When BaCa(CO3)2 [P21/m] (evaluated at temperature T = 300 K) is calculated with r2SCAN, the percent of heat-carrying phonon scattering due to four-phonon processes is 13 and the Wigner coherence term as a percentage of total κL is 22.
When Zr(SeO3)2 [P21/c] (at 300 K) is calculated with r2SCAN, the percent of heat-carrying phonon scattering due to four-phonon processes is 13 and the Wigner coherence term as a percentage of total κL is 25.
We ran r2SCAN on Sr2AlNbO6 [Fm-3m] (evaluated at temperature T = 600 K) and found that its percent of heat-carrying phonon scattering due to four-phonon processes is 26 and its Wigner coherence term as a percentage of total κL is 23.
When Tm(OH)2Cl [Pnma] (evaluated at temperature T = 300 K) is calculated with r2SCAN+rVV10, the percent of heat-carrying phonon scattering due to four-phonon processes is 7 and the Wigner coherence term as a percentage of total κL is 4.
When SnSbO4 [Cmmm] (at 300 K) is calculated with r2SCAN, the percent of heat-carrying phonon scattering due to four-phonon processes is 8 and the Wigner coherence term as a percentage of total κL is 8.
We ran r2SCAN on Ca4LuO(BO3)3 [Cm] (evaluated at temperature T = 300 K) and found that its percent of heat-carrying phonon scattering due to four-phonon processes is 22 and its Wigner coherence term as a percentage of total κL is 26.
We ran r2SCAN+rVV10 on C6H4Cl2N2NiO [P2/c] (evaluated at temperature T = 300 K) and found that its percent of heat-carrying phonon scattering due to four-phonon processes is 12 and its Wigner coherence term as a percentage of total κL is 6.
When BaC4O4 [I4/mcm] (evaluated at temperature T = 600 K) is calculated with r2SCAN, the percent of heat-carrying phonon scattering due to four-phonon processes is 20 and the Wigner coherence term as a percentage of total κL is 13.
We ran r2SCAN+U on Y3Al3Cr2O12 [Ia-3d] (evaluated at temperature T = 300 K) and found that its percent of heat-carrying phonon scattering due to four-phonon processes is 2 and its Wigner coherence term as a percentage of total κL is 11.
When Sr2ZnRhO6 [P21/c] (evaluated at temperature T = 300 K) is calculated with r2SCAN, the percent of heat-carrying phonon scattering due to four-phonon processes is 11 and the Wigner coherence term as a percentage of total κL is 23.
We ran r2SCAN on CsErP2O7 [P21/c] (at 300 K) and found that its percent of heat-carrying phonon scattering due to four-phonon processes is 13 and its Wigner coherence term as a percentage of total κL is 27.
When AlNbO4 [I41md] (evaluated at temperature T = 300 K) is calculated with r2SCAN, the percent of heat-carrying phonon scattering due to four-phonon processes is 18 and the Wigner coherence term as a percentage of total κL is 20.
We ran r2SCAN on LiH2C5O4 [P-1] (evaluated at temperature T = 300 K) and found that its percent of heat-carrying phonon scattering due to four-phonon processes is 16 and its Wigner coherence term as a percentage of total κL is 15.
When MgCN2 [P63/mmc] (evaluated at temperature T = 300 K) is calculated with r2SCAN, the percent of heat-carrying phonon scattering due to four-phonon processes is 14 and the Wigner coherence term as a percentage of total κL is 1.
When CdSeO4·H2O [P21/c] (evaluated at temperature T = 300 K) is calculated with r2SCAN, the percent of heat-carrying phonon scattering due to four-phonon processes is 12 and the Wigner coherence term as a percentage of total κL is 19.
We ran r2SCAN on SrHf4(PO4)6 [R-3] (evaluated at temperature T = 300 K) and found that its percent of heat-carrying phonon scattering due to four-phonon processes is 16 and its Wigner coherence term as a percentage of total κL is 30.
When tetragonal YC2 [I4/mmm] (at 300 K) is calculated with r2SCAN, the percent of heat-carrying phonon scattering due to four-phonon processes is 35 and the Wigner coherence term as a percentage of total κL is 0.00.
We ran r2SCAN on BaSnV2O8 [P-3] (evaluated at temperature T = 300 K) and found that its percent of heat-carrying phonon scattering due to four-phonon processes is 23.
We ran r2SCAN+rVV10 on PdSO3 [P21/m] (evaluated at temperature T = 600 K) and found that its percent of heat-carrying phonon scattering due to four-phonon processes is 29 and its Wigner coherence term as a percentage of total κL is 8.
We ran r2SCAN on β-SrCN2 (evaluated at temperature T = 300 K) and found that its percent of heat-carrying phonon scattering due to four-phonon processes is 11 and its Wigner coherence term as a percentage of total κL is 1.
We ran r2SCAN on kieserite-type MgSeO4·H2O [C2/c] (at 300 K) and found that its percent of heat-carrying phonon scattering due to four-phonon processes is 8 and its Wigner coherence term as a percentage of total κL is 9.
When ZrTa(PO4)3 [R3c] (at 300 K) is calculated with r2SCAN, the percent of heat-carrying phonon scattering due to four-phonon processes is 17 and the Wigner coherence term as a percentage of total κL is 39.
When RbZn(HSeO3)2Br [P2/c] (at 300 K) is calculated with r2SCAN, the percent of heat-carrying phonon scattering due to four-phonon processes is 8 and the Wigner coherence term as a percentage of total κL is 19.